DFT results

Compound	Symmetry	Case	Functional	Remark	Result
ScSe₂	-	Zr substitutional on Sc (Zr_{Sc}) in a sheet, substituted fraction x = 1/12	PBEsol	-	total spin magnetic moment of the cell 1 Bohr magnetons; maximum atom-resolved spin moment 0.322 Bohr magnetons
Zr₃Co₂PtAl₃	P6̄2m	(101̄0) slab, 6.0-Å-thick slab	PBEsol+DMFT	-	largest lasting magnetic moment of any d shell in the paramagnetic regime 0.134 Bohr magnetons; largest instantaneous d-electron local moment 1.432 Bohr magnetons; quasiparticle mass renormalization 1.081
Ga2AlAs3	P3m1	neutral Al-on-As antisite (site 5 of 6), 36-atom cell, from the pure elements	PET-OMat-S (machine-learned potential)	-	formation energy 2.23 eV
LaIr₂GaGe	P4/nmm	(100) slab, 10.5-Å-thick slab	r2SCAN	-	γ_surf 1.42 J m-2
Ra₂PdO₃	Immm	(001) slab, 13.5-Å-thick slab	HSE06	doubtful: this k-mesh is coarse for a metal	ionization energy 2.94 eV
Zr₂Ir	I4/mcm	(101) slab, 6.4-Å-thick slab	PBEsol	-	near-Fermi-level density of states (DOS, window half-width ≈ 0.2 eV) 1.225 states/eV per atom
Pd₃Au	I4/mmm	-	HSE06	-	near-Fermi-level density of states (DOS, window half-width ≈ 0.4 eV) 1.028 states/eV per atom
Ti₂Pd₂Ag	-	(100) film, ca. 15 Å thick, in the ordered crystal's own setting, outermost Pd sites occupied by Ni	HSE06	-	net magnetic moment μ 0.30 Bohr magnetons per atom
SrAgTaS₄	P2₁/m	-	GAM	-	directionally averaged hole effective mass (harmonic mean) 2.721 m_e
CaHgBr2	R-3m	-	r²SCAN+SOC	doubtful: it includes the strain energy of another functional's geometry	E_form -1.72 eV/atom
VCoSi	R-3m	-	GAM	doubtful: the gap is so narrow that the bands may be crossed or inverted	theoretical band-gap energy 0.12 eV
LaNi2Zn5	Immm	(010) surface, 10.8 Å film	PBEsol	-	work function φ 3.88 eV
LuAP (LuAlO₃)	-	(001) slab, 10.2-Å-thick slab	r2SCAN	-	γ_surf 1.90 J m-2
Nb₄AlC₃ MAX phase	-	P substitutional on C (P_{C}) (site 1 of 2), doped with 4.17% phosphorus	r2SCAN	-	near-Fermi-level density of states (DOS, window half-width ≈ 0.4 eV) 0.332 states/eV per atom
YPdZn₄	F4̄3m	Zr substitutional on Y (Zr_{Y}), substituted fraction x = 1/4	r2SCAN	-	energy of substitution 0.70 eV
Nb3WMn8	P3m1	Cu substituting for Mn (site 2 of 4), 1 in 24	r2SCAN	-	unit-cell parameter a 4.742 Å; c-axis lattice parameter 7.842 Å; ⟨d⟩ from the doped site to its 6 NNs 2.422 Å; relative variation of the volume per atom 0.115 %
CrAl3	I4/mmm	-	PBEsol+DMFT	-	largest lasting magnetic moment of any d shell in the paramagnetic regime 1.679 Bohr magnetons; largest instantaneous d-electron local moment 2.498 Bohr magnetons
CrMo₂Co₅	Cmmm	-	SCAN+rVV10	doubtful: it includes the strain energy of another functional's geometry	formation energy referenced to the Cmmm phases of Cr₃Co₅ and Mo₃Co₅ -69.28 meV atom⁻¹
β-PtO₂	-	(110) slab, 6.4-Å-thick slab	HSE06	-	theoretical minimum direct band gap 0.746 eV
Cr₂AlB₂	Cmmm	(100) slab, 4.4-Å-thick slab	PBEsol	-	γ_surf 3.70 J m-2
CaMnF₅	C2/c	Cd substitutional on Ca (Cd_{Ca}), substituted fraction x = 1/4	PBEsol	not the ground state	theoretical maximum gap around the Fermi energy 0.646 eV; theoretical ε(lowest unoccupied) − ε(highest occupied) 0.000 eV
Sc₆MoAs₂	P6̄2m	(101̄0) slab, 12.6-Å-thick slab	PBEsol	-	near-Fermi-level density of states (DOS, window half-width ≈ 0.2 eV) 0.888 states/eV per atom
BaCaSn	Pnma	(001) slab, 14.3-Å-thick slab	HSE06	-	theoretical minimum direct band gap 0.688 eV
BeZnS₂	I4̄2d	Cu substitutional on Zn (Cu_{Zn}), substituted fraction x = 1/8	HSE06	-	theoretical maximum gap around the Fermi energy 3.487 eV; theoretical ε(lowest unoccupied) − ε(highest occupied) 0.000 eV; maximum atom-resolved spin moment 0.332 Bohr magnetons